Simulation summary

UH12C8O6 (P-1), electrons by HSE06 + spin-orbit coupling (remark: The electrons are so heavy that they may hop rather than move in bands, which the calculation assumes) => maximum S²σ/τ at room temperature 0.54 ×10¹⁰ W/(m K² s), maximum S²σ/τ at 600 K 0.34 ×10¹⁰ W/(m K² s), maximum S²σ/τ at 900 K 0.26 ×10¹⁰ W/(m K² s)